{"formula": "Ba2PCl (11-20) surface", "sg": "R-3m", "case": "t_film = 11.4 Å", "xc": "HSE06@PBE", "electron affinity [eV]": 1.92}